Computed values

[r²SCAN+U] O6PaV3 [R3]: conduction-band effective mass = 3.20 m0
[HSE06] ZnScInS4 [Imma]: calculated smallest direct gap = 2.38 eV, calculated E_g^SOC = 2.37 eV